Calculated properties

Cl2 adsorbed on bare anatase TiO2(101), coverage 0.86 per nm², intact by rev-vdW-DF2//r2SCAN+rVV10 (remark: not checked against measurements) -> ΔE$_{ads}$ (negative means binding) -0.36 eV
graphite(0001) slab, one impact of a neutral 5 eV Ar atom, angle to normal: 60°, impact parameters: 1.80 Å and 0.95 Å (two top-layer C atoms), slab temperature: 0 K, depth origin: topmost host atom, positive downward by r2SCAN molecular dynamics (remark: the total energy wasn't well conserved; one trajectory, not a mean) -> change in potential energy ΔU at t = 72.8 fs 1.01 eV, change in potential energy ΔU at t = 88.4 fs 0.85 eV, change in potential energy ΔU at t = 104 fs 0.75 eV, change in potential energy ΔU at t = 119.6 fs 0.61 eV, change in potential energy ΔU at t = 150.7 fs 0.55 eV, change in potential energy ΔU at t = 166.3 fs 0.48 eV
a-InGaZnO$_4$ (low density, 5.24 g/cc), O atom (bonded to 1 In, 1 Ga and 1 Zn; 3.69 Å from the defect) at an O vacancy (charge +2; the missing O was bonded to 2 In, 1 Ga and 1 Zn; nearest metals Zn at 1.9 Å, Ga at 2.0 Å, In at 2.3 Å, In at 3.1 Å and In at 3.6 Å) by r2SCAN (remark: such values missed their lab check; a learned potential made the glass; includes a lasting rearrangement of the glass) -> NQCC C_Q for ¹⁷O 4.12 MHz, η (EFG) 0.26
adsorbed Ir cluster of size n = 3 on Pt(111), most stable configuration found, no reaction with the surface by r2SCAN+rVV10 (remark: this method missed its lab check; the program warned about an electronic state) -> energy per atom relative to the bulk metal 1.81 eV, E$_{bind}$ per atom, free-atom reference (positive = stable) 5.76 eV
F at a subsurface interstitial site of the Al/Sc-terminated Al$_3$Sc(111) surface, 1.1 F atoms/nm², lowest-energy site 2.15–4.3 Å below the surface by rev-vdW-DF2 -> F height above the topmost atoms of the clean surface -3.22 Å, nearest-neighbor F–Al distance 1.96 Å, nearest-neighbor F–Sc distance 2.20 Å, Bader charge on F -1.11 e
amorphous Si3N4 with 4.3 NH2 and 4.3 NH per nm², reaction [C5H7O2]* + WF6 → F* + [C5H7O2]WF5 at a full inhibitor layer of acetylacetone (enol) (bound by Hacac + NH2* → C5H7O2* + NH3; 3.4 per nm²), less one molecule per cell,, 1.16 nm² cell, gas at 10 Pa by transition-state theory on r2SCAN+rVV10 (remark: not checked against measurements; from a constrained structure, not a true saddle; its edge-sharing tetrahedra may be unusually reactive; one patch of a glass that a learned potential made; the slab has a lower form; with estimated vibrations) -> log10(r$_{net}$ / s⁻¹) per site at 250 °C, competing reactions neglected -18.7, log10(r$_{net}$ / s⁻¹) per site at 400 °C, competing reactions neglected -14.3, log10(r$_{net}$ / s⁻¹) per site at 550 °C, competing reactions neglected -11.5
amorphous mixed oxide of indium, gallium and zinc in the atomic proportions 10:1:1, O atom (bonded to 2 In and 2 Zn; 3.44 Å from the defect) at an O vacancy holding two H (charge 0; as two H on metals; the missing O was bonded to 3 In and 1 Zn; nearest metals In at 2.1 Å, In at 2.2 Å, Zn at 2.3 Å, In at 3.1 Å and In at 3.2 Å) by r2SCAN (remark: not checked against measurements; a learned potential made the glass; with the core hole its sign may differ) -> initial-state ΔBE(O 1s) vs. the O mean in the defect-free film -0.42 eV, O 1s binding energy shift in the initial-state approximation, relative to the same atom without the defect -0.40 eV
[1$\bar{1}$00](11$\bar{2}$5) symmetric tilt GB (tilt axis, then GB plane) in hcp Ti by r2SCAN (remark: this method missed its lab check; a lower structure may exist; may depend on the cell's size) -> grain boundary formation energy 0.673 J m-2, ΔV/A 0.08 Å
bare W(110) surface versus an amorphous Si$_3$N$_4$ surface with 4.3 NH$_2$ per nm² and 4.3 NH per nm², initial uptake of Hf(NO3)4 after the inhibitor acetylacetone (enol) (100 Pa; a full layer wherever it stays), precursor pressure at the surface 10 Pa by transition-state theory on optB88-vdW//r2SCAN+rVV10 (no better than guessing on published processes) (remark: r2SCAN+rVV10 missed its lab check on sticking probabilities; first steps on ideal surfaces, not a film's selectivity; one patch of a glass that a learned potential made; the limits are for a further step that takes 1 s or no time; the slab has a lower form; this approach missed its lab check on selectivity; uptake on Si3N4 may be too high; uptake on W(110) may be too high) -> lower limit of log10 of the uptake-rate ratio W(110)/Si$_3$N$_4$ at 150 °C 0.0, lower limit of log10 of the uptake-rate ratio W(110)/Si$_3$N$_4$ at 250 °C 33.5, lower limit of log10 of the uptake-rate ratio W(110)/Si$_3$N$_4$ at 350 °C 29.3, upper end of the range of log10(rate on W(110) / rate on Si$_3$N$_4$) for uptake at 150 °C 50.7, upper end of the range of log10(rate on W(110) / rate on Si$_3$N$_4$) for uptake at 250 °C 42.5, upper end of the range of log10(rate on W(110) / rate on Si$_3$N$_4$) for uptake at 350 °C 36.8
splitting of surface-bound CHCHCHCHC into surface-bound CCHCHCHC and one hydrogen adatom on the nickel/silicon-terminated (010) face of NiSi (b the shortest axis, c the longest) by harmonic transition-state theory on r2SCAN+rVV10//rev-vdW-DF2 (remark: the same calculation in rev-vdW-DF2 missed its lab check on barriers; the surface itself rearranges) -> log10(k$_f$/s⁻¹) at 200 °C 0.1, log10(k$_f$/s⁻¹) at 300 °C 2.5, log10(k$_f$/s⁻¹) at 400 °C 4.2, log10 of the backward rate constant in site⁻¹ s⁻¹ at 300 °C and unit coverages 8.2
gas-phase dissociation LaMe3 → LaMe2 + CH3 by CCSD(T)//ωB97X-D3(BJ) (remark: not checked against measurements) -> BDE at 0 K 2.70 eV
amorphous In-Ga oxide (In:Ga = 1:2), Ga atom (bonded to 5 O at 1.89 to 2.00 Å), defect-free, quenched sample 1 by r2SCAN (remark: such values missed their lab check; a learned potential made the glass) -> gallium-71 quadrupolar coupling C_Q 20.1 MHz, η (EFG) 0.17
dissociation of Ta((CH$_3$)$_3$CN)* into Ta* and (CH$_3$)$_3$CN* on Si-terminated TaSi$_2$(10$\bar{1}$2) by harmonic transition-state theory on rev-vdW-DF2 (remark: this method missed its lab check on barriers) -> log10(k$_f$/s⁻¹) at 200 °C 0.9, log10(k$_f$/s⁻¹) at 300 °C 3.0, log10(k$_f$/s⁻¹) at 400 °C 4.5, log10 of the backward rate constant in site⁻¹ s⁻¹ at 300 °C and unit coverages 9.0
bare Ru(0001) slab, HfCl4 adsorbed on a full inhibitor layer of (dimethylamino)trimethylsilane (bound by SiMe3(NMe2) → SiC5H14N* + ½ H2; 1.9 per nm²), A = 1.57 nm² per cell by r2SCAN+rVV10 (remark: it binds more strongly between the inhibitors) -> shortest hafnium–hydrogen distance, from the molecule to an inhibitor 3.05 Å, Hf height of the precursor above the pristine layer's top heavy atom 2.2 Å, net QTAIM (Bader) charge of the adsorbed species -0.01 e
the reaction CH3CHC(O)CHCHCHCH* + O* → CH2CHC(O)CHCHCHCH* + OH* on Ni(111) by r2SCAN+rVV10//rev-vdW-DF2 (remark: not checked against measurements; close to its periodic image, so may depend on the cell's size) -> reaction energy for separately adsorbed reactants and products -0.22 eV
hydroxylated (101) surface of α-cristobalite SiO$_2$, 4.9 OH nm⁻², all single silanols, reaction O-Hf(NEtMe)3* + MeOH → O-Hf(NEtMe)2(OMe)* + HNEtMe (co-reactant's ligand exchange; following O-H* + Hf(NEtMe)4 → O-Hf(NEtMe)3* + HNEtMe; the grafted Hf is bonded to one O and one OH of the surface), A = 1.63 nm² per surface cell by rev-vdW-DF2//r2SCAN+rVV10 (remark: r2SCAN+rVV10 missed its lab check on barriers; a barrierless path may exist) -> transition-state energy relative to the adsorbed state 0.22 eV, relative energy of the transition state (zero = separated reactants) -0.60 eV, energy barrier of the reverse surface reaction, from adsorbed products 0.37 eV, overall reaction barrier, maximum energy rise from any state to a subsequent state, including product desorption 0.58 eV